Pt2Si in I4/mmm, cleavage along the (001) plane, cut between atomic planes 1.49 Å apart, with Si outermost on one side and Pt on the other | DFT (r2SCAN) | surface broken bond density Db: 38.6 per nm² | longitudinal modulus along the plane normal: 278 GPa
Ga2O3 in C2/m, cleavage along the (-201) plane, β-gallia-type structure, axes b < c < a, β = 104°, cut between atomic planes 1.07 Å apart, with Ga outermost on both sides | DFT (r2SCAN) | surface broken bond density Db: 8.9 per nm² | longitudinal modulus along the plane normal: 294 GPa
KTaO3 in Pm-3m, cleavage along the (100) plane, cubic perovskite structure, cut between atomic planes 2.00 Å apart, with K and O outermost on one side and Ta and O on the other | DFT (r2SCAN) | surface broken bond density Db: 31.4 per nm² | longitudinal modulus along the plane normal: 467 GPa